1. isolated neutral B–Os atom pair, pair energy minus the sum of the isolated-atom energies, lowest state found: scalar-relativistic r²SCAN (remark: not checked against measurements; lacks spin-orbit coupling, which matters here) energy relative to the separated atoms at R = 0.7 Å 188.8 eV, energy relative to the separated atoms at R = 0.8 Å 110.1 eV, energy relative to the separated atoms at R = 0.9 Å 64.55 eV, energy relative to the separated atoms at R = 1 Å 37.42 eV, energy relative to the separated atoms at R = 1.1 Å 20.11 eV, energy relative to the separated atoms at R = 1.2 Å 9.608 eV
2. polar o-Hf₀.₅Zr₀.₅O₂ with 6.25% of the cations replaced by Y and 1.56% of the O sites left vacant as compensation, 0% biaxial strain relative to the polar phase's (001) plane, lowest-energy orientation for this phase, one Hf₁₅Zr₁₅Y₂O₆₃ SQS cell: HSE06 on r²SCAN+rVV10 geometries (remark: not checked against measurements) calculated energy gap (counting any defect levels) 4.90 eV
3. aqueous cleavage of the Sn-O bond of Sn(CH3)(OH)2-OSn(OH)2CH3 (a cluster model of a tin-oxo resist) by H2PO4⁻, extra explicit waters: 3, etchant: 1 M, path: new group binds to the metal first: LC-ωPBE-D3(BJ)/SMD//B3LYP-D4 (remark: this method missed its lab check; in ωB97M-V/SMD it lies below a neighboring minimum, so is no barrier from that side; includes the metal's uptake of water; the metal may hold too few waters; forms with a further bridge, which can be much lower, were left out) Gibbs free energy of the second transition state (H transfer) relative to the separated reactants at 25 °C -39.4 kJ mol⁻¹
4. gaseous Ir(hfac)⁻, doublet, anion of: (hexafluoroacetylacetonato)iridium: PBE0-D3(BJ)//ωB97X-D3(BJ) electronic energy difference E(quartet) − E(doublet) 0.50 eV
5. corundum (Al₂O₃), substitutional germanium on the aluminum site neighboring an aluminum vacancy, charge -1, spin 1/2, about C1 symmetry, nucleus: Ge with 6 O at 1.84 to 1.95 Å, part of the defect, 5.46 Å from the atom with the most spin: PBEsol on HSE06 geometries (remark: the isotropic part lacks core polarization) isotropic ⁷³Ge hyperfine constant 0.21 MHz, uniaxial part (A∥ − A_iso)/2 of the Ge-73 hyperfine tensor -0.01 MHz
6. bare W(110), reaction MoF6 → MoF5* + F* at a full inhibitor layer of acetylacetone (enol) (bound by Hacac → C5H7O2* + ½ H2; 2.7 per nm²), less one molecule per cell,, 1.48 nm² cell: r²SCAN+rVV10 (remark: not checked against measurements; from a constrained structure, not a true saddle) ΔE_TS (vs. separated reactants) -4.48 eV, shift of the transition-state energy by the inhibitor, inhibited less uninhibited surface, each at its best site -1.24 eV
7. free-standing (100) film of 3 cation layers cut from body-centred tetragonal (P42/mnm) AlN, indices in the a, b, c = 5.3, 5.3, 3.1 Å setting, adsorbate-free: r²SCAN+rVV10 (remark: not checked against measurements) effective coordination number (ECoN) of cation layer 1, counted from the surface (average of the two surfaces) 3.4, effective coordination number (ECoN) of cation layer 2, counted from the surface (average of the two surfaces) 3.9
8. [Au(OH)₂(H₂O)₂]⁺(aq) = [Au(OH)₃(H₂O)](aq) + H⁺(aq): r²SCAN-D4/SMD//B3LYP-D4 with 12 explicit outer waters (remark: the same calculation in ωB97M-V/SMD missed its lab check; the method's mean absolute error on like measurements is 2.6 log units) −log₁₀ K_a (T = 25 °C) 1.1
9. amorphous InGaZnO₄ with a low mass density of 4.75 g cm⁻³, O atom (bonded to 1 In and 2 Ga; 3.47 Å from the defect) at interstitial H (charge +1; as a hydroxyl; nearest metals Ga at 2.6 Å, In at 2.8 Å, Ga at 2.9 Å, Zn at 3.0 Å and Zn at 3.4 Å): LAK on r²SCAN geometries (remark: such values missed their lab check; a learned potential made the glass) ¹⁷O NMR quadrupolar coupling parameter C_Q 5.21 MHz
10. InP [#216], N substituting for P at the (110) antiphase boundary, after shear displacement parallel to the boundary plane, starting from the ideal structure, defect charge q = 0: r2SCAN (remark: not checked against measurements; the reference site may not be converged) ΔE_seg (site adjacent to the fault plane, nearest position, negative = segregation favored) 0.133 eV, E_seg at the most stable site near the fault, negative for binding -0.173 eV
11. step in which adsorbed CHC and adsorbed O react to give adsorbed C2 and adsorbed OH on Pt(111): rev-vdW-DF2 d(C–H) at the transition state for the bond being cleaved 1.33 Å, forming H-O bond distance at the TS 1.27 Å, imaginary frequency of the transition state (magnitude, rigid slab) 1265 cm-1, net charge on the adsorbate at the saddle point (Bader partitioning) -0.87 e, zero-point energy correction to the forward activation energy -0.13 eV
12. ZrSn₂ [#70], relaxed using the r2SCAN functional, a the shortest axis and c the longest: HSE06 + Boltzmann transport with a constant mean free path (remark: the same calculation in r2SCAN missed its lab check; the mean Hall coefficient's sign depends on the scattering that is assumed) normal Hall coefficient at 295 K (low field along a, negative for n-type conduction) 3.00 ×10⁻¹⁰ m³/C, weak-field ordinary Hall coefficient at 295 K with the magnetic field along the b axis 2.03 ×10⁻¹⁰ m³/C, low-field ordinary R_H (295 K, H ∥ c) 0.537 ×10⁻¹⁰ m³/C, directional mean of the ordinary Hall coefficient for ω_cτ ≪ 1 at 295 K (R_H < 0 for electrons) 1.85 ×10⁻¹⁰ m³/C